{"compound": "Ga5Bi2AsSb2", "space_group": "I-4m2", "method": "hybrid DFT (HSE06)", "density of states within about 0.2 eV of the Fermi level [states/eV per atom]": 0.011}
{"compound": "Ni4Cu3In3", "space_group": "P2/m", "method": "MS1", "remark": "doubtful: the cell isn't fully relaxed", "density of states within about 0.2 eV of the Fermi level [states/eV per atom]": 0.553}
{"compound": "CdAgY", "space_group": "C2/m", "method": "AM05", "density of states within about 0.2 eV of the Fermi level [states/eV per atom]": 0.619}
{"compound": "AlRh₂Fe", "space_group": "P4/mmm", "method": "WC", "density of states within about 0.2 eV of the Fermi level [states/eV per atom]": 0.668, "mean Fermi velocity [10⁵ m/s]": 2.953, "spin polarisation near the Fermi level [%]": -73.61, "largest spin moment on one atom [μB]": 3.076, "magnetocrystalline anisotropy (positive for an easy axis) [meV/atom]": 0.009, "magnetocrystalline anisotropy per volume (positive for an easy axis) [MJ/m³]": 0.116}